Computed values

ordered Mg<sub>0.2</sub>Zn<sub>0.8</sub>Se(11-20) surface in P3m1; r2SCAN; ionization potential (IP): 6.0 eV
D03-ordered Fe<sub>3</sub>Al; r2SCAN; second-highest principal plasma energy divided by the highest: 1; solar absorption efficiency of a flat surface: 38 %; T<sub>vis</sub> (daylight, 200 nm thick film): 0.00 %; −Re(ε)/Im(ε) at a wavelength of 555 nm: 0.40; reflectivity at 555 nm: 60 %; polarization contrast in reflectance at 555 nm: 0 points
MnAl<sub>3</sub> in P6<sub>3</sub>/mmc; r2SCAN; mean atomic volume: 15 Å^3/atom
stannite CuZn2GaSe4 in I-42m; r2SCAN; density: 5.41 g/cm³; ΔE vs. competing phases: 4 meV/atom; cohesive energy per atom: 3.18 eV per atom
Ta<sub>2</sub>Ge in Pnma; r2SCAN+rVV10, for the best-conducting or the mean polarisation (remark: above a zero of ε1 at 0.74 eV that is too damped to count); first plasmon energy E<sub>p</sub> (best-conducting or mean polarisation): 20.64 eV
corundum-type Ga<sub>2</sub>O<sub>3</sub>; r2SCAN; lattice thermal conductivity along the a axis at 300 K from the Boltzmann transport equation with r2SCAN: 14.13 W m-1 K-1; lattice thermal cond. κ<sub>latt</sub> ∥ b (T = 300 K, r2SCAN, Boltzmann eq.): 14.13 W m-1 K-1; κ<sub>L</sub> along c at 300 K (r2SCAN-BTE): 16.86 W m-1 K-1; Λ<sub>50</sub> at 300 K (phonon BTE, r2SCAN): 56.7 nm; average lattice thermal conductivity κ<sub>L</sub> at 300 K without isotope scattering (Boltzmann transport equation, r2SCAN): 15.16 W m-1 K-1; 4-phonon to total scattering rate ratio for heat-carrying modes (phonon BTE, r2SCAN, 300 K): 5.1 % [experiment: Ga2O3 (β, C2/m): thermal conductivity 21 W/(m K), thermal conductivity 0.2 W/(cm K)]
Sr2PdO3 in Immm; HSE06 with spin-orbit coupling where it matters, at 300 K; valence-band DOS effective mass m<sub>d</sub>* from HSE06: 6.02 m_0
Mn2CuAl3 in Cmmm; phonons alone in PBEsol, with the spins held in order, at 300 K; phonon-limited electron mean free path at 300 K: 4.1 nm; resistivity due to electron-phonon scattering at 300 K: 71.89 μΩ·cm